Formula & System & Method & Remark & Result \\
\hline
gas-phase reaction BCl2(NHiPr) → BHCl2 + HN=CMe2 & - & r2SCAN-D4//PBE0-D3(BJ) & not checked against measurements; the saddle lies below the separated products & activation enthalpy at 298 K (one step) 208.8 kJ/mol \\
isolated neutral K–Hg atom pair & b = 0 trajectory on the lowest electronic state found, as a function of relative translational energy & scalar-relativistic CCSD(T) & not checked against measurements & distance of closest approach (at 1 eV) 2.576 Å; distance of closest approach (at 3 eV) 2.216 Å; distance of closest approach (at 10 eV) 1.804 Å; distance of closest approach (at 30 eV) 1.459 Å; distance of closest approach (at 100 eV) 1.131 Å; distance of closest approach (at 300 eV) 0.872 Å \\